First-principles data

We ran r²SCAN+rVV10 on Fd-3m LaMg2(110) on I-42d CdSnAs2(110) and found that its shortest interfacial contact distance is 2.59 Å and its interfacial dipole is -1.03 eV.
We ran r²SCAN+rVV10 on RbTmS<sub>2</sub>(10-14) with a titanium nitride (100) overlayer and found that its shortest interfacial contact distance is 2.46 Å and its interfacial dipole is 0.355 eV.
When gold(111) on a cubic perovskite-type potassium tantalate (110) substrate is calculated with r²SCAN+rVV10, the vertical distance across the interface is 2.30 Å.
When GaPtSr (P2<sub>1</sub>3, cubic) is calculated with r²SCAN, the density is 7.77 g/cm³, the ΔE vs. competing phases is -17 meV atom⁻¹, the cohesive energy is 4.36 eV atom⁻¹ and the electronic density of states at the Fermi level N(E<sub>F</sub>) is 0.42 per eV per atom.
We ran r²SCAN+rVV10 on Im-3m Na(110) on Cmcm CaAg(010), fit 2 and found that its ideal work of separation (W<sub>sep</sub>) is 0.613 J m⁻², its shortest interfacial contact distance is 3.22 Å and its work function difference (Na minus CaAg) is 0.132 eV.
We ran r²SCAN+rVV10 on Ba<sub>3</sub>As<sub>2</sub>O<sub>8</sub>(01-12) with a nickel monoaluminide (110) overlayer (remark: this method failed a lab check: work of separation) and found that its ideal work of separation (W<sub>sep</sub>) is 0.775 J m⁻².
We ran r²SCAN+rVV10 with HSE06 band edges on beryllium silicon nitride (010) contacted by actinium(111) (remark: this method failed a lab check: a barrier's change between two metals on one substrate) and found that its electron injection barrier is 3.28 eV and its hole injection barrier is 3.22 eV.
We ran r²SCAN+rVV10 on magnesium(0001) with a Ta<sub>2</sub>GaC(0001) overlayer and found that its ideal work of separation (W<sub>sep</sub>) is 3.30 J m⁻², its shortest interfacial contact distance is 3.03 Å and its work function difference (Ta<sub>2</sub>GaC minus Mg) is 1.16 eV.
We ran r²SCAN on Zr3AlN (Cmcm) and found that its E<sub>f</sub> is -1.09 eV atom⁻¹.
We ran HSE on ordered MgTe<sub>0.5</sub>Se<sub>0.5</sub> (R3m, rhombohedral) and found that its calculated E<sub>g</sub>^dir is 2.63 eV and its bandgap calculated with spin–orbit coupling (SOC) is 2.34 eV.
When zirconium(0001) with a magnesium(0001) overlayer, fit 3 is calculated with r²SCAN+rVV10, the ideal work of separation (W<sub>sep</sub>) is 2.55 J m⁻², the shortest interfacial contact distance is 3.21 Å and the work function difference (Mg minus Zr) is -0.516 eV.
When a Ba<sub>3</sub>In<sub>2</sub>O<sub>6</sub>(001)/tin telluride (100) stack is calculated with r²SCAN+rVV10 with HSE06 band edges, the valence band offset E<sub>v</sub>(Ba<sub>3</sub>In<sub>2</sub>O<sub>6</sub>) − E<sub>v</sub>(SnTe) is -2.60 eV and the conduction band offset E<sub>c</sub>(Ba<sub>3</sub>In<sub>2</sub>O<sub>6</sub>) − E<sub>c</sub>(SnTe) is -0.735 eV.
When silicon(100) with a strontium manganite (100) overlayer is calculated with r²SCAN+rVV10, the ideal work of separation (W<sub>sep</sub>) is 3.69 J m⁻², the shortest interfacial contact distance is 1.67 Å and the interfacial dipole is 1.16 eV.
We ran r²SCAN+rVV10 on silver(111) on a C-terminated tungsten carbide-type molybdenum monocarbide (0001) substrate and found that its separation work is 2.87 J m⁻², its min(W<sub>sep</sub>, 2γ_metal) is 2.48 J m⁻², its wetting angle is 0 degrees and its vertical distance across the interface is 1.68 Å.
We ran r²SCAN+rVV10 with HSE06 band edges on a terbium arsenate (100)/hexagonal molybdenum ditelluride (0001) stack (remark: 4f levels left out) and found that its valence band offset E<sub>v</sub>(TbAsO<sub>4</sub>) − E<sub>v</sub>(MoTe<sub>2</sub>) is -3.86 eV and its conduction band offset E<sub>c</sub>(TbAsO<sub>4</sub>) − E<sub>c</sub>(MoTe<sub>2</sub>) is 0.932 eV.
When BiAlCdTe (R3m, rhombohedral) is calculated with r²SCAN, the E<sub>f</sub> is -0.29 eV atom⁻¹.